Calculated properties

compound; symmetry; system; functional; remark; result; lab value
uncoated wurtzite-phase ZnO (10-10); -; ordered monolayer of the thiol C6HF5S (R-SH → RS* + H*, R = pentafluorophenyl, H* on a surface anion), coverage 2.39 molecules nm⁻², 2 per surface cell; rev-vdW-DF2; "this kind of calculation missed its lab check; such tilts were far too large"; mean tilt of the tails from the surface normal 52 degrees; -
gas-phase dissociation Ti(NMe2)3(OSiH3)⁺ → Ti(NMe2)3 + SiH3O⁺ (rearranged); -; -; ωB97M-V//ωB97X-D3(BJ); not checked against measurements; dissociation energy at 0 K 4.31 eV; -
Pt(111) (clean surface); -; "C atom (in C2H6N; bonded to 3 H and N; one of 2 alike) of the adsorbed product of the step SiMe3* → SiMe2* + Me* (earlier: SiMe3(NMe2) dissociates at its bond to NMe2), adsorbate coverage of 0.94 per nm²"; PBEsol ΔSCF on r2SCAN+rVV10 geometries; "not checked against measurements; the program warned about the relaxation's electronic state; the product may have lower forms"; core-level C 1s binding-energy shift (relative to C bonded to 3 H and N in gaseous SiMe3(NMe2), after adding the adsorbate-free surface's work function) -0.49 eV; -
amorphous In-Ga-Zn oxide (In:Ga:Zn = 5:1:6); -; Zn atom (bonded to 4 O at 1.93 to 2.01 Å), defect-free, quenched sample 7; r2SCAN with semicore states; "such values missed their lab check; a learned potential made the glass"; quadrupole coupling C_Q of ⁶⁷Zn -11.5 MHz; -
bare monoclinic HfO2(001); -; "N atom (in C4H13N2Si; bonded to 2 C and Si) of reacted SiH(NMe2)3 (split into C4H13N2Si (on Hf and O) and C2H6N (on Hf)), coverage 0.95 per nm²"; PBEsol ΔSCF on r2SCAN+rVV10 geometries; "not checked against measurements; the surface is metastable, as it has a lower form; other products may be lower"; core-level N 1s binding-energy shift (relative to N bonded to 2 C and Si in gaseous SiH(NMe2)3) 0.29 eV; -
Si(100)-(2×1), with one H on each dimer atom; -; "band of the C-C stretch of CH2 bonded to C and Si (mixed with the rock of CH3 bonded to C; wag of CH2 bonded to C and Si; the higher in wavenumber of 2 such; one mode per cell) at the reacting site after the step Si-H* + Si(nPr)Cl3 → Si-Si(nPr)Cl2* + HCl, 1.2 nm² cell"; DFT (PBEsol); the product may have lower forms; mean length of the stretching bonds 1.527 Å; -
SiO2 on the polar faces of Al0.25Ga0.75N; -; "Al atom (bonded to 4 N at 1.79 to 1.90 Å; 1.8 Å from the defect's centre; 1.5 Å into the Al0.25Ga0.75N from the interface at the N face (000-1) of Al0.25Ga0.75N) at an N dangling bond (backed by two Ga and one Al) (charge -1; 1.0 Å into the Al0.25Ga0.75N from the interface at the N face (000-1) of Al0.25Ga0.75N) in a stack"; HSE06 ΔSCF; "atoms' shifts narrowly missed their lab check; one small model of the interface; the frozen core made Al's shifts 12% off in test molecules"; core-level Al 2p binding-energy shift (relative to the mean line inside the Al0.25Ga0.75N without the defect) -1.25 eV; -
(110) face of GaAs with no preadsorbed species; -; "etch step (*As)2(*AsBr)GaBr → the surface without it + GaBr(g) (GaBr leaving; once the site has reacted with 1 Br2), periodic slab with a lateral area of 1.35 nm²"; r2SCAN+rVV10; -; zero-point correction to the reaction energy (to the separated products) -0.05 eV; -
amorphous In-Ga oxide (In:Ga = 1:1); -; "O atom (bonded to 1 In and 2 Ga; 2.92 Å from the defect) at interstitial H (charge +1; as a hydroxyl; nearest metals In at 2.5 Å, In at 2.6 Å, In at 2.7 Å, Ga at 2.8 Å and Ga at 2.8 Å)"; DFT (r2SCAN); "such values missed their lab check; a learned potential made the glass; includes a lasting rearrangement of the glass"; "quadrupole coupling C_Q of ¹⁷O 6.10 MHz; field-gradient asymmetry η 0.16"; -
elementary step N2H4* → NH2NH* + H* on C2H5-covered Ru(0001) with 5.9 preadsorbed C2H5 per nm²; -; simulation cell of 1.02 nm² in the surface plane; harmonic transition-state theory on RPBE//rev-vdW-DF2; the reactant is unbound in this method, so this means little; "log10 of the forward rate constant in s⁻¹ (200 °C) 8.5; log10 of the forward rate constant in s⁻¹ (300 °C) 9.4; log10 of the forward rate constant in s⁻¹ (400 °C) 10.0"; -
β-Ga2O3; C2/m; Si_Ga–Zn_Ga center, charge +1, spin 1/2, on the Ga site with 4 O at a mean 1.84 Å and the Ga site with 4 O at a mean 1.84 Å, about C1 symmetry, nucleus: Ga with 4 O at 1.82 to 1.87 Å, 3.26 Å from the atom with the most spin; hybrid DFT (HSE06); the isotropic part lacks core polarization; "principal ⁶⁹Ga hyperfine value (smallest in size) -26.1 MHz; principal ⁶⁹Ga hyperfine value (middle in size) -27.3 MHz; principal ⁶⁹Ga hyperfine value (largest in size) -28.0 MHz"; -
reaction Ni(CH2CHCH2)2* → Ni(CH2CHCH2)* + CH2CHCH2* on Ni-terminated δ-Ni2Si(100) (axes b < a < c) precovered with 7.6 H per nm²; -; simulation cell of 1.05 nm² in the surface plane; rev-vdW-DF2; -; "Ni-C distance in the transition state (breaking bond) 2.35 Å; magnitude of the transition state's imaginary frequency (rigid slab) 123 cm-1; net Bader charge on the adsorbate in the transition state -0.18 e; zero-point correction to the forward barrier -0.02 eV"; -
reaction Si2H6* → 2 SiH3* on Si-terminated tetragonal WSi2(112) precovered with 9.6 CO per nm²; -; simulation cell of 1.24 nm² in the surface plane; harmonic transition-state theory on rev-vdW-DF2; "this method missed its lab check on clean surfaces' barriers; the layer has a lower arrangement that the search missed; the saddle has no imaginary mode on a rigid slab; the surface itself rearranges; counts from the reactant's rearranged layer; the top may be too high, as its layer is in a higher form than the reactant's; the search may have missed a lower arrangement of the layer; may include a further rebuilding of the surface; the layer is metastable; DFT didn't follow the whole path"; log10 of the reaction probability per collision from the gas (300 °C, if the layer doesn't block it) -18.4; -
CH3CH2OH* → CH3CHOH* + H* on Ir(111) at a MeCp precoverage of 1.9 nm⁻²; -; simulation cell of 1.61 nm² in the surface plane; RPBE//rev-vdW-DF2; any barrier to entering the layer is left out; energy of the transition state relative to the gas-phase reactant 1.05 eV; -
otherwise H-covered Ge(111); -; reaction Cl* + H* → HCl(g) (recombinative desorption) at two neighbouring top atoms (Ge-Cl and Sn-H), 1.25 nm² cell; RPBE//r2SCAN+rVV10; not checked against measurements; reaction energy (to the separated products) 1.21 eV; -
elementary step NH3* → NH2* + H* on CH2CHCH2-covered Mo(321) with 2.7 preadsorbed CH2CHCH2 per nm²; -; simulation cell of 1.11 nm² in the surface plane; harmonic transition-state theory on optB88-vdW//rev-vdW-DF2; "the same calculation in rev-vdW-DF2 missed its lab check on clean surfaces' barriers; any barrier to entering the layer is left out"; log10 of the reaction probability per collision from the gas (300 °C, if the layer doesn't block it) -1.0; -
amorphous In-Zn oxide (In:Zn = 5:1); -; "In atom (bonded to 5 O and 1 H; to 6 O without the defect; 1.97 Å from the defect) at an O vacancy holding one H (charge -1; as H on metal; the missing O was bonded to 4 In; nearest metals In at 2.0 Å, In at 2.2 Å, In at 2.3 Å, In at 2.4 Å and Zn at 3.3 Å)"; DFT (r2SCAN); "not checked against measurements; a learned potential made the glass; it may ionize in a larger cell; metals trap two of the electrons, and in HSE06 such forms are almost never as stable as charge +1; without the cell's charged background, about 0.2 eV higher per unit of positive charge; with the core hole its sign may differ"; "initial-state In 1s binding-energy shift (relative to its element's mean in the defect-free film) -0.06 eV; initial-state In 1s binding-energy shift (relative to the same atom without the defect) 0.08 eV"; -
S diffusion along the coincidence interface of Ru(0001) with Ti-terminated TiN(111); -; matched at 16:13 surface cells, rotated by 13.9°, TiN strained by 0.3% and 0.3%; DFT (PBEsol); "the same calculation in r2SCAN missed its lab check; an idealized interface"; "activation energy including any defect formation (along [2-1-10]) 2.93 eV; activation energy including any defect formation (along [01-10]) 2.93 eV; activation energy in the easiest direction minus the bulk's -0.30 eV; activation energy in the easiest direction minus the bulk's, plus the segregation energy -2.18 eV"; -
Ni; Fm-3m; (223) slab, stepped surface with (111) terraces, unreconstructed; r2SCAN+rVV10 on rescaled PBEsol geometries; not checked against measurements; surface energy 2.68 J/m²; Ni (Fm-3m): mean surface energy = 1.73 J/m²
W(110) (clean surface); -; N atom (bonded to 2 C and Hf) of intact adsorbed Hf(NEtMe)4, adsorbate coverage of 0.67 per nm²; r2SCAN+rVV10; -; "bond length N-C 1.45 Å; bond length N-Hf 2.08 Å; height above the adsorbate-free surface's top heavy atom 4.8 Å"; -
gas-phase reaction SiBr2Cl2 + HCl → SiBrCl3 + HBr; -; -; ωB97X-D3(BJ); -; "Si-Cl distance (new bond in the first product) 2.02 Å; Si-Cl Mayer bond order (new bond in the first product) 1.26; Hirshfeld charge on the Si in the first product 0.32 e; H-Br distance (new bond in the second product) 1.42 Å; H-Br Mayer bond order (new bond in the second product) 0.99"; -
zincblende BP; -; point defect H_P, H relaxes away from the ideal site, net defect charge +2, phonon scattering by carriers not included; PBEsol (partly with r2SCAN force constants) + T-matrix and Boltzmann transport; "the same calculation in r2SCAN missed its lab check on dopants that give free carriers; from a small supercell, whose images affect the defect strongly"; "threshold defect concentration (lowering the lattice thermal conductivity at 300 K by 10%) 1.6e+18 cm⁻³; threshold defect concentration (lowering the lattice thermal conductivity at 300 K by 50%) 2.3e+19 cm⁻³"; -
InAl3P4; P-43m; H on P's site, an ordered alloy; DFT (r2SCAN); -; "unpaired electrons (charge +2) 0.0; unpaired electrons (charge 0) 0.0; unpaired electrons (charge -1) 1; unpaired electrons (charge -2) 0.0; local moment on the H atom (charge -1, in its PAW sphere) -0.01 μB"; -
bare p(2×2)-reconstructed Si0.5Ge0.5(100) surface with buckled dimers; -; one impact of a neutral 50 eV Ar atom, angle of incidence 75° (normal = 0°), 1.37 Å from Ge 1.4 Å below the top and 1.78 Å from Si 0.9 Å below the top, 0 K, depth below the topmost host atom, negative for positions above it; r2SCAN molecular dynamics; one trajectory, not a mean; "kinetic energy of the projectile (at 0.8 fs) 50.01 eV; kinetic energy of the projectile (at 5 fs) 49.99 eV; kinetic energy of the projectile (at 9.2 fs) 49.94 eV; kinetic energy of the projectile (at 13.4 fs) 49.92 eV; kinetic energy of the projectile (at 17.6 fs) 49.95 eV; kinetic energy of the projectile (at 21.8 fs) 50.01 eV"; -
4H-SiC; -; chlorine atom occupying a carbon lattice site paired with a vanadium atom occupying a silicon lattice site, 4H polytype, charge +2, spin 1, on the quasi-cubic site of C and the quasi-cubic site of Si, about C3v symmetry, nucleus: C with 3 Si at 1.84 to 1.85 Å and 1 V at 1.98 Å, 1.98 Å from the atom with the most spin, mean of 3 alike; r2SCAN on HSE06 geometries; in a test radical the isotropic part was over 25% off the all-electron value; "isotropic ¹³C hyperfine coupling a -8.74 MHz; axial ¹³C hyperfine coupling b (A∥ = a + 2b) 1.84 MHz"; -
TaH3Cl2 + BH3 → TaH4Cl + BH2Cl (gas-phase ligand exchange); -; -; collision-limit rate theory on ωB97M-V//ωB97X-D3(BJ); "not checked against measurements; no saddle was found, and the real rate may be far lower; the pair may be trapped as a complex"; "log10 of an upper bound on the reaction probability per collision (100 °C, high-pressure limit) -13.7; log10 of an upper bound on the reaction probability per collision (200 °C, high-pressure limit) -10.6; log10 of an upper bound on the reaction probability per collision (300 °C, high-pressure limit) -8.6; log10 of an upper bound on the reaction probability per collision (400 °C, high-pressure limit) -7.2"; -
a Ga dangling bond (backed by three N) near the interface of Al2SiO5 on GaN(0001); -; 0.9 Å into the GaN from interface 1, the Ga face, (0001), of GaN against Al2SiO5, total charge 0, reaction: among the atoms of Ga• + H2, a step that breaks H-H and forms Ga-H; RPBE; "one path at one site in one model; the end was held apart, and is no minimum; not checked against measurements"; energy of the final state relative to the neutral dangling bond alone and H2 in the gas 1.95 eV; -
N_Si close to the Si4O5N2–Si(001) interface; -; 3.9 Å on the silicon side of interface no. 1; TASK; "one site in one model; the same calculation in HSE06 missed its lab check"; transition level above valence band of Si (0/-1) 0.76 eV; -
non-crystalline In-Ga oxide of metal composition In:Ga = 2:1; -; O atom (bonded to 3 In and 1 Ga at 2.13 to 2.19 Å), defect-free, melt-quenched sample 8; LAK on r2SCAN geometries; "such values missed their lab check; a learned potential made the glass; the sign means little, as η is near 1"; quadrupole coupling C_Q of ¹⁷O 3.23 MHz; -
an adlayer of atomic Si on Rh(100); -; 1.16 nm² cell; optB88-vdW//rev-vdW-DF2; at best metastable in rev-vdW-DF2; mean formation energy per adsorbate (16.3 per nm², against SiH4(g) and H2(g)) -0.98 eV; -
cubic La2O3; Ia-3; point defect Pd_La, 8a site, CN = 6 (O), d_avg = 2.45 Å; G₀W₀@r2SCAN + r2SCAN relaxation energies; "less sure for a partly filled d or f shell; r2SCAN misplaces the host's 4f levels; a charge may not be stable; the host's gap may be too narrow; not converged with the cell's size; not checked against measurements"; "transition level above valence band (+1/0) 2.24 eV; transition level above valence band (0/-1) 2.30 eV; transition level above valence band (-1/-2) 3.02 eV; transition level above valence band (-2/-3) 3.24 eV"; -
monoclinic ZrO2; P21/c; Sc_Zr–Y_Zr center, charge -1, spin 1/2, about C1 symmetry, nucleus: O with 2 Zr at 2.00 to 2.12 Å and 1 Y at 2.17 Å, 2.9 Å from the atom with the most spin; hybrid DFT (HSE06); this charge is never the stable one; "isotropic ¹⁷O hyperfine coupling a -5.31 MHz; axial ¹⁷O hyperfine coupling b (A∥ = a + 2b) -4.37 MHz; quadrupole coupling eQVzz/h of ¹⁷O -0.88 MHz; field-gradient asymmetry η 0.34; net spin on the atom (in its Voronoi cell) 0.023 electrons; net s spin on the atom (in its PAW sphere) 0.001 electrons"; -